DFT results

crystal & space group & functional & result \\
\hline
BaPd$_{2}$SnAs & P4/nmm, #129 & r2SCAN & principal EFG component V$_{zz}$ at the As site 3.42 ×10²¹ V/m²; As-site field-gradient asymmetry parameter 0.00; magnitude of e²qQ/h at the As site 25.7 MHz; highest pure quadrupole resonance frequency of arsenic 12.8 MHz \\
Mg$_{2}$InN & R$\bar{3}$m, #166 & r2SCAN & principal EFG component V$_{zz}$ at the Mg site 1.31 ×10²¹ V/m²; Mg-site field-gradient asymmetry parameter 0.00; magnitude of e²qQ/h at the Mg site 6.33 MHz; highest pure quadrupole resonance frequency of magnesium 1.90 MHz; principal EFG component V$_{zz}$ at the In site -8.23 ×10²¹ V/m²; In-site field-gradient asymmetry parameter 0.00 \\
CrFe$_{2}$GaC & P4/mmm, #123 & r2SCAN & principal EFG component V$_{zz}$ at the Cr site -12.3 ×10²¹ V/m²; Cr-site field-gradient asymmetry parameter 0.01; magnitude of e²qQ/h at the Cr site 44.5 MHz; highest pure quadrupole resonance frequency of chromium 22.2 MHz; principal EFG component V$_{zz}$ at the Fe site -11.2 ×10²¹ V/m²; Fe-site field-gradient asymmetry parameter 0.31 \\
LaYPt4In2 & P-6m2 & r2SCAN & principal EFG component V$_{zz}$ at the La site -8.83 ×10²¹ V/m²; La-site field-gradient asymmetry parameter 0.00; magnitude of e²qQ/h at the La site 44.0 MHz; highest pure quadrupole resonance frequency of lanthanum 9.42 MHz; principal EFG component V$_{zz}$ at the Y site -4.20 ×10²¹ V/m²; Y-site field-gradient asymmetry parameter 0.00 \\
spinel Y2MgS4 & Fd-3m & r2SCAN & principal EFG component V$_{zz}$ at the Y site 0.47 ×10²¹ V/m²; Y-site field-gradient asymmetry parameter 0.00; principal EFG component V$_{zz}$ at the Mg site 0.00 ×10²¹ V/m²; principal EFG component V$_{zz}$ at the S site 3.15 ×10²¹ V/m²; S-site field-gradient asymmetry parameter 0.00; magnitude of e²qQ/h at the S site 5.29 MHz \\
ordered Ba$_{0.8}$Sr$_{0.2}$Te & I4/mmm, #139 & r2SCAN+rVV10 & principal EFG component V$_{zz}$ at the Sr site -1.78 ×10²¹ V/m²; Sr-site field-gradient asymmetry parameter 0.00; magnitude of e²qQ/h at the Sr site 13.1 MHz; highest pure quadrupole resonance frequency of strontium 2.19 MHz \\
Mn$_{5}$Si & P4/mmm, #123 & r2SCAN & principal EFG component V$_{zz}$ at the Si site -3.24 ×10²¹ V/m²; Si-site field-gradient asymmetry parameter 0.00 \\
SrNb4Se8 & C2/m & r2SCAN+rVV10 & principal EFG component V$_{zz}$ at the Sr site -8.01 ×10²¹ V/m²; Sr-site field-gradient asymmetry parameter 0.44; magnitude of e²qQ/h at the Sr site 59.1 MHz; highest pure quadrupole resonance frequency of strontium 9.69 MHz \\